Calculated properties

Calculations on the Σ11 (332)[1-10] symmetric tilt grain boundary in diamond-cubic C with DFT (r2SCAN) yield a shortest C-C distance of 1.47 Å. Calculations on the Σ17 (410)[001] symmetric tilt grain boundary in rock-salt TiC with DFT (r2SCAN) yield a minimum C-C distance of 1.40 Å, a shortest C-Ti contact of 1.98 Å and a minimum Ti-Ti distance of 2.81 Å. Calculations on the Σ67 (337)[1-10] symmetric tilt grain boundary in rock-salt TaC with DFT (r2SCAN) yield a minimum C-C distance of 1.48 Å, a shortest C-Ta contact of 2.06 Å and a minimum Ta-Ta distance of 2.63 Å.